First-principles data

## rhombohedral AlB₆N₄P₃ in R3m, rhombohedral, germanium-for-boron substitution (site 2 of 6), 16.7% Ge
LAK results
computed energy gap between occupied and unoccupied states: 0.000 eV